Within r2SCAN, MgGeAsP (I2_12_12_1) is found to have a density of 3.61 g/cm³, an energy above competing phases of 13 meV/atom and a cohesive energy of 3.34 eV/atom.
Zr3Se4 (Cmmm) was studied in r2SCAN+rVV10, where its width of the hyperbolic range of photon energy equals 0.00 eV, its chroma C* equals 26, its lightness L* equals 66, its redness a* equals 16, its yellowness b* equals 20 and its least plasma energy over polarisations equals 4.06 eV.
Within r2SCAN, Li3Ti4SbO12 (R3) is found to have an energy of formation of -2.8 eV per atom.
Within the Boltzmann equation for a metal (on r2SCAN's electron-phonon coupling, with PBEsol's spin-orbit correction), TaWPS (Pmm2) (spin-orbit: if heavy) is found to have a phonon-limited resistivity at 300 K in r2SCAN, with any correction for spin-orbit coupling of 24.41 μΩ cm, a phonon-limited resistivity at 300 K along the best direction in r2SCAN, with any correction for spin-orbit coupling of 18.30 μΩ cm, a ratio of the highest to the lowest resistivity by direction in r2SCAN, with any correction for spin-orbit coupling of 1.86, a mean free path of electrons at 300 K in r2SCAN, with any correction for spin-orbit coupling of 4.9 nm, a Drude lifetime of the electrons at 300 K in r2SCAN, with any correction for spin-orbit coupling of 7.7 fs and a resistivity at 300 K of a square wire 8 nm wide of 27.1 μΩ cm.
Within r2SCAN, chalcopyrite MgSiAs2 (I-42d) is found to have a bulk modulus of 66 GPa.
Within r2SCAN, LiTlS (P4/nmm) is found to have a shear modulus of 10 GPa and a Young's modulus of 26 GPa.
CoFe3IrS13 (P2_1) was studied in DD-r2SCANH with spin-orbit coupling, where its computed band gap equals 0.9 eV.
Within r2SCAN, LuYGaSbO7 (P4_122) is found to have a shear modulus of 106 GPa and a Young's modulus of 269 GPa.
Within r2SCAN+rVV10 with the gap of HSE06, with independent particles, Hg3W8Se16 (P-3m1) is found to have a highest principal refractive index at 1550 nm of 3.55.
CsZnSF (Cmcm) was studied in HSE06, where its computed least direct gap equals 3.70 eV, its computed band gap with spin-orbit coupling equals 3.46 eV, its density equals 4.21 g/cm³ and its energy above competing phases equals 109 meV/atom.
Within r2SCAN, La2O2(O2) (C2/m) is found to have a density of 6.10 g/cm³, an energy above competing phases of -67 meV/atom and a cohesive energy of 6.35 eV/atom.
Within Boltzmann equation in PET-MAD, on a structure that the potential relaxed and DFT didn't, CuAlTeSe (Pmm2) (temperature: 300) is found to have a mean lattice thermal conductivity at 300 K by the Boltzmann equation in a learned potential of 9.37 W/(m K), a lattice thermal conductivity in its best direction at 300 K by the Boltzmann equation in a learned potential of 10.59 W/(m K), a lattice thermal conductivity in its worst direction at 300 K by the Boltzmann equation in a learned potential of 7.41 W/(m K), a ratio of the best direction's lattice thermal conductivity to the worst's at 300 K by the Boltzmann equation in a learned potential of 1.43, a mean lattice thermal conductivity with one isotope of each element at 300 K by the Boltzmann equation in a learned potential of 9.59 W/(m K) and a mean width of the phonons, as a share of their frequency, at 300 K by the Boltzmann equation in a learned potential of 1.30 %.